First-principles data

We ran rev-vdW-DF2 on one Sc atom on a free-standing 1H-TaS2 sheet with an O impurity on one S site of the upper surface (saddle-point geometry for through-sheet diffusion) and found that its minimum Sc–Ta distance is 2.79 Å and its energy cost of deforming the sheet is 5.38 eV.